Simulation summary

compound  space group  theory  saturation magnetic polarisation J_s [T]  spin polarization ratio at the Fermi level [%]
AmAl3YbO7  Cmm2, No. 35  DFT (r2SCAN)  0.45  100
Bi2YLa3  P-4m2, No. 115  r2SCAN+rVV10  0.017  -13
Cr3CoNa3Se8  R-3m, No. 166  DFT (r2SCAN)  0.30  43
CsOsNbO6  Imma  DFT (r2SCAN)  0.17  100